First-principles data

formula & symmetry & measured & functional & result \\
\hline
K2Mg2O7Si2 & #162 & - & DFT-r2SCAN & crystallographic density Dx 3.34 g cm⁻³; formation energy with respect to competing phases 12 meV atom⁻¹; E_coh 5.45 eV atom⁻¹ \\
MoFe2 Laves phase & P63/mmc & - & DFT-r2SCAN & crystallographic density Dx 8.81 g cm⁻³; formation energy with respect to competing phases 141 meV atom⁻¹; E_coh 4.85 eV atom⁻¹; Fermi-level density of states 0.70 per eV per atom \\
B2C3Th3 & #10 & density = 9.94 g/cm³ (from unit cell) & DFT-PBEsol & crystallographic density Dx 10.13 g cm⁻³; formation energy with respect to competing phases 6 meV atom⁻¹; Fermi-level density of states 0.34 per eV per atom \\
LiNiSn & #194 & - & DFT-r2SCAN & crystallographic density Dx 6.74 g cm⁻³; formation energy with respect to competing phases 24 meV atom⁻¹; E_coh 3.46 eV atom⁻¹; Fermi-level density of states 0.36 per eV per atom \\
beta-NiZn & #221 & - & DFT-r2SCAN & crystallographic density Dx 8.90 g cm⁻³; formation energy with respect to competing phases 11 meV atom⁻¹; E_coh 3.30 eV atom⁻¹; Fermi-level density of states 0.39 per eV per atom \\
Ni4P2Y & #136 & - & DFT-r2SCAN & crystallographic density Dx 7.19 g cm⁻³; formation energy with respect to competing phases 9 meV atom⁻¹; E_coh 5.07 eV atom⁻¹; Fermi-level density of states 0.72 per eV per atom \\
GdHg3 & #194 & - & DFT-PBEsol & crystallographic density Dx 13.71 g cm⁻³; formation energy with respect to competing phases -40 meV atom⁻¹; Fermi-level density of states 0.65 per eV per atom \\
Tc2Si & P21/m & - & DFT-r2SCAN & crystallographic density Dx 9.15 g cm⁻³; E_coh 6.01 eV atom⁻¹; Fermi-level density of states 0.493 per eV per atom \\